At the r²SCAN level, Mg6CdZnO8 (magnesium cadmium zinc oxide) in P4/mmm shows an average Bader volume per Mg atom of 4.7 Å3, an average Bader volume per Cd atom of 12.1 Å3, an average Bader volume per Zn atom of 8.4 Å3 and an average Bader volume per O atom of 13.9 Å3.
According to r2SCAN+rVV10, C16H32N8O4PtS4 in P-1 has an average Bader volume per N atom of 12.8 Å3, an average Bader volume per H atom of 5.5 Å3, an average Bader volume per Pt atom of 20.8 Å3, an average Bader volume per C atom of 7.9 Å3, an average Bader volume per O atom of 17.6 Å3 and an average Bader volume per S atom of 24.3 Å3.